Simulation summary

With DFT (PBE), we obtain for Mg2Sn (dimagnesium stannide) [Fm-3m, No. 225] (lattice parameters set to Mg2Ge values) a shear modulus (Hill average) of 33.88 GPa, a Young's modulus (Hill average) of 89.42 GPa, an elastic constant C11 of 120.0 GPa, an elastic constant C12 of 63.92 GPa, an elastic constant C44 of 38.44 GPa and a Poisson's ratio (Hill average) of 0.320.

Calculations on PbHf2SiO8 [P2, No. 3] with CHGNet 0.3.0 (machine-learned potential) yield a shear modulus (Hill average) of 75.91 GPa, a Young's modulus (Hill average) of 202.6 GPa, a Poisson's ratio (Hill average) of 0.334, a longitudinal speed of sound in a polycrystal of 5.959 km/s, a transverse speed of sound in a polycrystal of 2.972 km/s and an elastic Debye temperature of 438.6 K.

With MACE-MPA-0+D3(BJ) (machine-learned potential), we obtain for ScB2AlN4 [P-42m] a shear modulus (Hill average) of 86.88 GPa, a Young's modulus (Hill average) of 232.5 GPa, an elastic constant C11 of 297.9 GPa, an elastic constant C12 of 200.9 GPa, an elastic constant C13 of 189.4 GPa and an elastic constant C33 of 413.4 GPa.

Calculations on PbRu3O8 [C2/m, No. 12] with MACE-MPA-0 (machine-learned potential) yield a shear modulus (Hill average) of 62.86 GPa, a Young's modulus (Hill average) of 167.5 GPa, a Poisson's ratio (Hill average) of 0.332, a longitudinal speed of sound in a polycrystal of 5.817 km/s, a transverse speed of sound in a polycrystal of 2.916 km/s and an elastic Debye temperature of 425.9 K.